1. wurtzite Al0.67Sc0.33N(0001) film sandwiched between two Al(111) electrodes under short-circuit boundary conditions, 8 cation planes thick, ordered alloy with zigzag chains of the rarer cation, fcc Al strained to fit the film, abrupt single-domain model, polarized from bottom to top, with one N vacancy in the layer of cation plane 2 from the bottom, one per 55 Å², neutral cell, planes counted from the interface that the polarization points away from: r²SCAN+rVV10 (remark: not checked against measurements; an electrode reconstructed) Fermi-level-referenced band shift from the defect at cation plane 1 -0.10 eV, Fermi-level-referenced band shift from the defect at cation plane 2 -0.54 eV, Fermi-level-referenced band shift from the defect at cation plane 3 -0.26 eV, Fermi-level-referenced band shift from the defect at cation plane 4 -0.22 eV, Fermi-level-referenced band shift from the defect at cation plane 5 -0.17 eV, Fermi-level-referenced band shift from the defect at cation plane 6 -0.10 eV